Calculated properties

an isolated pair of neutral O and Bi atoms, lowest electronic state found, classical scattering by the repulsive part of the potential, by centre-of-mass energy by scalar-relativistic MP2 (remark: not checked against measurements) -> momentum-transfer cross section at 100 eV 3.42 Å², momentum-transfer cross section at 300 eV 2.07 Å², momentum-transfer cross section at 1000 eV 1.05 Å², momentum-transfer cross section at 3000 eV 0.503 Å²
rutile TiO2 supercell (8 formula units) containing 2 interstitial Li plus 2 Al substituting for Ti, lowest arrangement found, stress-free, space group C2, the ideal rutile cell's axes a ≤ b by DFT-LDA (remark: the same calculation in r2SCAN+rVV10 missed its lab check; undoped rutile TiO2 comes out much too soft) -> a-axis soft-mode frequency 214 1/cm, soft-mode frequency (E ∥ b) 224 1/cm, frequency of the soft mode polarized along c 167 1/cm, relative weight of the soft mode in the phonon part of the permittivity (E ∥ a) 0.39, fraction of the b-axis ionic permittivity due to the soft mode 0.46, fraction of the c-axis ionic permittivity due to the soft mode 0.33
gaseous SiF3(OPh), name: trifluoro(phenoxy)silane by ωB97M-V without VV10//ωB97X-D3(BJ) (remark: not checked against measurements) -> mean static electronic polarisability 13.9 Å3
amorphous InGaZnO4 (a-InGaZnO4), In atom (neighbours O at 2.08, 2.11, 2.20, 2.24, 2.25 and 2.41 Å; nearest metal Zn at 2.99 Å; 4.59 Å from the defect) at an O vacancy (charge +1; the missing O was bonded to 2 Ga and 1 Zn; nearest metals Ga at 1.7 Å, Zn at 1.9 Å, In at 2.8 Å, Ga at 2.8 Å and In at 3.4 Å) by DFT (r2SCAN) (remark: not checked against measurements; a learned potential made the glass; this method's Ga and In couplings were 30 to 70% too small in two measured radicals; the isotropic part lacks core polarization; this form is never the stable one in HSE06) -> ¹¹⁵In hyperfine tensor average (Axx + Ayy + Azz)/3 120 MHz, A_min(¹¹⁵In) (hyperfine principal value of smallest magnitude) 117 MHz, second-strongest principal hyperfine coupling to the indium-115 nucleus 117 MHz, A_max(¹¹⁵In) (hyperfine principal value of largest magnitude) 124 MHz
Mo substituting for Si at the Σ11 (113)[1-10] symmetric tilt grain boundary in fluorite CoSi2, one solute atom per 0.94 nm² by DFT (r2SCAN) (remark: not checked against measurements) -> lowest segregation energy, referenced to a substitutional site in bulk CoSi2 (negative values favour segregation) -0.27 eV
HfZrO4 (HZO) in Cmmm, orthorhombic, N_O, on the 4g site with 1 Hf + 2 Zr neighbours at a mean 2.10 Å by hybrid DFT (HSE06) (remark: not checked against measurements) -> emission FWHM at 300 K for electron capture in charge state 0 0.71 eV
SiH2Br adsorbed on W(110) by RPBE//rev-vdW-DF2 (remark: the same calculation in rev-vdW-DF2 missed its lab check) -> energy of formation from SiH4(g), HBr(g) and H2(g) -2.55 eV
GaN (gallium(III) nitride), N_i, charge +1, Cs symmetry, local vibrational mode: the 2nd highest of 2, in a phonon gap by HSE06 at r2SCAN's lattice (remark: its lab check passed, but had no case like this) -> ω_harm 401 1/cm
the gas-phase silylation SiH2Cl2 + Si2Cl6 → SiHCl2SiCl3 + SiHCl3 by transition-state theory with Eckart tunneling on CCSD(T)//ωB97X-D3(BJ) (remark: not checked against measurements) -> log₁₀ of the second-order rate constant (cm³ molecule⁻¹ s⁻¹) in the infinite-pressure limit at 100 °C -56.0, log₁₀ of the second-order rate constant (cm³ molecule⁻¹ s⁻¹) in the infinite-pressure limit at 200 °C -47.4, log₁₀ of the second-order rate constant (cm³ molecule⁻¹ s⁻¹) in the infinite-pressure limit at 300 °C -41.8, log₁₀ of the second-order rate constant (cm³ molecule⁻¹ s⁻¹) in the infinite-pressure limit at 400 °C -37.8
post-reaction complex of the ligand exchange RhF6 + Al(CH3)2Cl → RhClF5 + Al(CH3)2F in the gas phase, quartet by ωB97X-D3(BJ) -> Rh-F internuclear distance for the bond broken in going from reactants to products 3.92 angstrom, MBO of the Rh–F bond that breaks in the reaction 0.00, Al-Cl internuclear distance for the bond broken in going from reactants to products 4.76 angstrom, MBO of the Al–Cl bond that breaks in the reaction 0.00, r(Rh–Cl) for the bond made in the reaction 2.16 angstrom, Mayer bond order of the new Rh–Cl bond made by the reaction 1.19
aqueous cleavage of the Si-N bond of Si(NH2)2-NH in the ring Si(NH2)2NH(SiH2NH) (a cluster model of silicon nitride) by HF with H3O⁺, 3 further explicit waters, etchant at 1 mol/L, its parts already together, associative path by PBE0-D3(BJ)/SMD//B3LYP-D4 (remark: this method missed its lab check; in ωB97M-V/SMD it lies below a neighboring minimum, so is no barrier from that side) -> G(TS2) − G(separated reactants) for H transfer at 25 °C -70.7 kJ/mol
Cu (copper) in Fm-3m, cubic, Au_Cu at the ISF on the (111) plane by DFT (r2SCAN) (remark: this method missed its lab check) -> change in fault energy per 1% of sites, estimated for a dilute random solid solution -0.3 mJ/m²
ceria (CeO2) in Fm-3m, F on O's site, with chemical potentials relative to the elements of 0 eV for F and 0 eV for O by r2SCAN with HSE06 band edges (remark: not checked against measurements) -> defect formation energy of the +1 charge state for EF at the valence band edge -3.98 eV, energy of defect formation with the Fermi level at the gap centre -2.17 eV
amorphous Al2O3 with 7.2 OH per nm², surface Al atom (bonded to 5 O, and to N of the adsorbate; 1.9 Å below the adsorbate-free surface's top heavy atom) beside intact adsorbed HNEtMe, coverage 0.90 per nm² by PBEsol ΔSCF on r2SCAN+rVV10 geometries (remark: one small patch, and a learned potential made the glass; the surface is metastable, as it has a lower form; its calibration, in a metal, may not carry over) -> Al 2p3/2 BE (vs. E_vac of the adsorbate-free surface, one-point calibration to experiment) 79.36 eV
the reaction Ni(iPr-amd)2* → Ni(CH3CH(CH2)NC(CH3)NCH(CH3)CH3)(iPr-amd)* + H* on Al/Ni-terminated NiAl(110) precovered with 12.2 Al per nm², 1.64 nm² cell, iPr-amd: N,N'-diisopropylacetamidinate by rev-vdW-DF2 (remark: this method missed its lab check on clean surfaces' barriers; the surface itself rearranges; the clean surface was searched harder than the layer; it binds differently on the clean surface) -> transition-state destabilisation relative to the clean surface, both energies referenced to the gas (positive = less stable) -1.12 eV
the reaction AlH3I* → AlH3* + I* on Al-terminated θ-CuAl2(001) by r2SCAN+rVV10//rev-vdW-DF2 (remark: this method puts whole depositions too far uphill) -> ΔrE for separately adsorbed species 0.10 eV
wurtzite Al0.67Sc0.33N with Ti on 8.33% of the cation sites and C on 8.33% of the anion sites, stress-free, one quasi-random Al28Sc16Ti4C4N44 cell by hybrid DFT (HSE06) -> ε⊥(0) relative to c at fixed strain 10.26, static dielectric tensor component ε33 at fixed strain 15.42
gas-phase reaction InH2(OiPr) → InH3 + Me2CO by ωB97M(2)//PBE0-D3(BJ) (remark: not checked against measurements) -> one-step activation enthalpy at 298 K 97.9 kJ/mol
TiN(001)/P4mm-BaTiO3(001)/TiN(001) capacitor under short-circuit boundary conditions, 16 cation planes thick, ending in TiO2 below and BaO above, rock-salt TiN strained to fit the film, abrupt single-domain model, polarized away from the top interface by RPBE on r2SCAN+rVV10 geometries (remark: not checked against measurements; the electrode is strained by up to 6.1%; carriers spilled into the film in r2SCAN+rVV10, so barriers and fields reflect a pinned band edge, not the interface; rough, as the potential in the film isn't linear) -> out-of-plane electric field in the film (negative when opposite to the polarization) 1.4 MV/cm
MgO (magnesia), (V_Mg–B_Mg) defect complex, in its lowest form at each charge by DD-r2SCAN (remark: not checked against measurements) -> Ω_rel at q = 0 1.3 Å3
7 at.% F-doped silica glass (SiOF) modeled as Si36F8O68, reaction Si-O + H2 → Si-H + H-O of one molecule with one Si-O bond, at one 1.62 Å bond picked as typical, with the attacked Si bonded to 4 O, and the leaving O to 2 Si at an angle of 128° to the bond, in the product by r2SCAN+rVV10 (remark: the glass is a bond-switching model) -> QTAIM charge of the attacked Si center 3.12 e, atoms-in-molecules (AIM) net charge of the leaving oxygen -1.48 e, Bader charge of the molecule-derived attacking H -0.65 e, partial charge (Bader) on the transferred H 0.68 e
Cu3Pd in Pm-3m, cubic, (111) antiphase boundary, with a shift of 1/2[1-10] by DFT (r2SCAN) (remark: rough) -> excess volume per unit fault area, ΔV/A -0.01 angstrom
bare Co(0001), ordered monolayer of the thiol C12H23F3S (R-SH → RS* + ½ H2, R = 12,12,12-trifluorododecyl), 3.81 molecules per nm², 1 per cell by rev-vdW-DF2 (remark: not checked against measurements) -> average reaction energy per adsorbate (uncoated surface and gas as reference, negative = favourable) -2.62 eV, ΔE_rxn per unit area (vs uncoated surface + gas, negative if exothermic) -10.0 eV/nm², φ (uncoated substrate) 5.22 eV
extra cobalt atom in a borosilicate glass with four B to 15 Si atoms, charge +1, mean over cells by DFT (r2SCAN) (remark: the glass is a bond-switching model) -> Bader charge of Co at the transition state of migration 0.82 e, saddle-point net spin moment for migration 2 μB, d_min(Co–X), X = any atom, migration saddle point 2.13 angstrom, transition-state strain energy of the glass matrix for migration 0.65 eV